Computed values

compound & case & theory & remark & result \\
\hline
tetragonal P42/nmc phase of ZrO$_2$ with Ca on 3.12% of the cation sublattice, 1.56% of O sites vacant for charge compensation and a further 1.56% vacant without compensation & zero stress, one Zr$_{31}$CaO$_{62}$ special quasirandom structure (SQS) & DFT-r2SCAN & not checked against measurements & computed bandgap energy (counting any defect levels) 1.51 eV \\
5-layer stack of H-MoTe2 in AbA BcB CaC AbA BcB stacking & anion positions in capital letters, lowest atomic plane first & HSE06 on r2SCAN+rVV10 geometries & not checked against measurements & computed bandgap energy 1.28 eV \\
polar o-Hf$_{0.5}$Zr$_{0.5}$O$_2$ with 6.25% of the cations replaced by Dy and 1.56% of the O sites left vacant as compensation & zero stress, one Hf$_{15}$Zr$_{15}$Dy$_2$O$_{63}$ special quasirandom structure (SQS) & DFT-HSE06 & not checked against measurements; 4f levels left out & computed bandgap energy (counting any defect levels) 4.95 eV \\
polar o-ZrO$_2$ with 6.25% of the cations replaced by Gd and 1.56% of the O sites left vacant as compensation & in-plane cell vectors of the polar phase's (001) plane scaled by +3% biaxial strain, own orientation of lowest energy, one special quasi-random Zr$_{30}$Gd$_2$O$_{63}$ cell & DFT (LDA) & not checked against measurements; 4f levels left out & computed bandgap energy (counting any defect levels) 3.45 eV \\
perovskite BaZrO3 & (001) film at -2% biaxial strain, space group I4/mcm & DD-PBE0 on r2SCAN+rVV10 geometries & not checked against measurements & computed bandgap energy 5.15 eV \\
Al$_{0.75}$Sc$_{0.25}$N, layered hexagonal, buckling suppressed by constraint, Gd dopant on 4.17% of cation sites & zero stress, one Al$_{34}$Sc$_{12}$Gd$_2$N$_{48}$ special quasirandom structure (SQS) & HSE06 on r2SCAN+rVV10 geometries & this method missed its lab check; 4f levels left out & computed bandgap energy (counting any defect levels) 2.91 eV \\
wz-GaN with a cation-site La concentration of 8.33% & (0001) film, equibiaxial strain -1%, one SQS realization (Ga$_{44}$La$_4$N$_{48}$), lowest unconstrained path found for polarization switching in 48 f.u. & HSE06 on r2SCAN+rVV10 geometries & - & computed bandgap energy (at the transition state) 2.75 eV \\
non-polar orthorhombic (Pbcn) HfO2 with Nb on 6.25% of the cation sites and N on 3.12% of the anion sites & stress-free, one quasi-random Hf30Nb2O62N2 cell & DFT-r2SCAN & not checked against measurements & computed bandgap energy (counting any defect levels) 3.82 eV \\
tetragonal (P42/nmc) Hf0.5Zr0.5O2 with Er on 6.25% of the cation sites and compensating vacancies on 1.56% of the O sites & clamped to the polar phase's (001) plane at 0% biaxial strain, in its own lowest orientation, one quasi-random Hf15Zr15Er2O63 cell & HSE06 on r2SCAN+rVV10 geometries & not checked against measurements; the tetragonal cell is distorted, and is tetragonal only on average; 4f levels left out & computed bandgap energy (counting any defect levels) 5.77 eV \\
anatase-type TiO$_2$ with Ti-site co-doping by 2 Ga and 2 Ta per 8 formula units & most stable configuration found, cell and ions fully relaxed, C2/m symmetry & DD-PBE0 on r2SCAN+rVV10 geometries & not checked against measurements & computed bandgap energy 4.00 eV \\
O-deficient t-ZrO$_2$ (P42/nmc) with 3.12% of O sites vacant and uncompensated & epitaxially constrained to the polar phase's +2% biaxially strained (111) plane, in its own most stable orientation, Zr$_{32}$O$_{62}$ cell & r2SCAN+rVV10 & not checked against measurements & computed bandgap energy (counting any defect levels) 1.32 eV \\
wurtzite AlN with Ti on 8.33% of the cation sites and C on 8.33% of the anion sites & stress-free, one quasi-random Al44Ti4C4N44 cell & DFT-HSE06 & this method missed its lab check & computed bandgap energy (counting any defect levels) 3.99 eV \\
perovskite SrTiO3 with 4 Ba for Sr in 8 formula units & one quasi-random cell, (001) film clamped to the lattice of SrRuO3, space group P42mc & HSE06 on r2SCAN+rVV10 geometries & not checked against measurements; for one orientation of the dopants & computed bandgap energy 3.38 eV \\
polar orthorhombic (Pca21) ZrO2 with Ti on 6.25% of the cation sites & clamped to the polar phase's (111) plane at 0% biaxial strain, in its own lowest orientation, one quasi-random Zr30Ti2O64 cell & DFT-PBEsol & not checked against measurements & computed bandgap energy (counting any defect levels) 3.04 eV \\
polar o-Hf$_{0.5}$Zr$_{0.5}$O$_2$ with 6.25% of the cations replaced by Al and 1.56% of the O sites left vacant as compensation & (001) film, -1% biaxial strain, Hf$_{15}$Zr$_{15}$Al$_2$O$_{63}$ SQS cell, homogeneous polarization switching with polar and spacer layers interchanged & HSE06 on r2SCAN+rVV10 geometries & - & computed bandgap energy (at the transition state) 5.19 eV \\
anatase TiO$_2$ supercell of 8 formula units with 2 Ti replaced by Ga and 2 Li added interstitially & most stable configuration found, cell and ions fully relaxed, P$\bar{1}$ symmetry & DD-PBE0 on r2SCAN+rVV10 geometries & not checked against measurements & computed bandgap energy 3.63 eV \\
monoclinic P21/c Hf$_{0.5}$Zr$_{0.5}$O$_2$ with 6.25% cation-site Y doping and 1.56% of O sites vacant for charge compensation & in-plane cell vectors of the polar phase's (001) plane scaled by +3% biaxial strain, own orientation of lowest energy, one special quasi-random Hf$_{15}$Zr$_{15}$Y$_2$O$_{63}$ cell & HSE06 on r2SCAN+rVV10 geometries & not checked against measurements & computed bandgap energy (counting any defect levels) 5.27 eV \\
180° (010) wall between ferroelectric domains of Pca21 orthorhombic HfO$_2$ & with the tetragonal pattern reversed and the polar layers in register, which is locally Pbca, strained across the polar axis by +1.5% along a and 0% along b & r2SCAN+rVV10 & not checked against measurements & computed bandgap energy (of a single domain, on the supercell's k-mesh) 4.98 eV; computed bandgap energy (with the walls, on the supercell's k-mesh) 4.88 eV; valence band maximum relative to that of a single domain -0.01 eV; conduction band edge energy referenced to the single-domain conduction band edge -0.11 eV \\
antipolar orthorhombic (Pbca) Hf0.5Zr0.5O2 with Ge on 6.25% of the cation sites & clamped to the polar phase's (001) plane at +2% biaxial strain, in its own lowest orientation, one quasi-random Hf15Zr15Ge2O64 cell & HSE06 on r2SCAN+rVV10 geometries & not checked against measurements & computed bandgap energy (counting any defect levels) 4.88 eV \\
AlN, layered hexagonal, buckling suppressed by constraint, B dopant on 4.17% of cation sites & epitaxially strained to the (0001) plane of the wurtzite phase at +1% biaxial strain, single Al$_{46}$B$_2$N$_{48}$ SQS & HSE06 on r2SCAN+rVV10 geometries & this method missed its lab check & computed bandgap energy (counting any defect levels) 4.72 eV \\
Ca and Hf co-doped wurtzite GaN (25% and 25% of cation sites, respectively) & zero stress, single Ga$_{24}$Ca$_{12}$Hf$_{12}$N$_{48}$ SQS, lowest-energy unconstrained switching path found, 48 f.u. reversed & HSE06 on r2SCAN+rVV10 geometries & - & computed bandgap energy (at the transition state) 2.35 eV \\
w-Zn$_{0.67}$Mg$_{0.33}$O with 4.17% Sc and 2.08% compensating vacancies on the cation sublattice & zero stress, one Zn$_{29}$Mg$_{16}$Sc$_2$O$_{48}$ special quasirandom structure (SQS) & DFT (LDA) & the same calculation in HSE06 missed its lab check & computed bandgap energy (counting any defect levels) 1.50 eV \\
layered Ruddlesden-Popper perovskite Ca$_2$TiO$_4$ & film orientation: (001), biaxial strain: -2%, space group: Pbca & HSE06 on r2SCAN+rVV10 geometries & not checked against measurements & computed bandgap energy 4.16 eV \\
zinc blende Al0.67Sc0.33N with P on 8.33% of the anion sites & zero stress, one Al$_{32}$Sc$_{16}$P$_4$N$_{44}$ special quasirandom structure (SQS) & HSE06 on r2SCAN+rVV10 geometries & this method missed its lab check & computed bandgap energy (counting any defect levels) 2.48 eV \\